DFT (PBEsol) gives Pb2SnHfS6 (space group Amm2) a formation energy from the elements of -0.64 eV/atom.

DFT (PBE) gives Hf2TiCN2 (space group I4/mmm) (remark: doubtful: it includes the strain energy of another functional's geometry) a formation energy from the elements of -1.46 eV/atom.

r2SCAN meta-GGA gives PbP (space group P4/mmm, #123) a formation energy from the elements of 0.60 eV/atom.

PET-OMAD-S (machine-learned potential) gives Ag9Pd5 (space group P3m1, #156) a formation energy from the elements of 0.00 eV/atom.

r2SCAN+rVV10 predicts that NbSi2 (space group Fm-3m, #225) (remark: doubtful: it includes the strain energy of another functional's geometry) has a formation energy from the elements of 0.40 eV/atom. As measured, NbSi2 (P6222) has a formation enthalpy of -138 kJ/mol (298 K).

PET-OMat-S (machine-learned potential) predicts that Cu2PI (space group R-3m, #166) has a formation energy from the elements of 0.14 eV/atom.

r2SCAN+rVV10 gives Pb3ZrSn2O9 (space group Cmmm, #65) (remark: doubtful: it includes the strain energy of another functional's geometry) a formation energy from the elements of -2.04 eV/atom.

DFT (PBE) predicts that Mg2CdZnS4 (space group Pm, #6) has a formation energy from the elements of -1.08 eV/atom.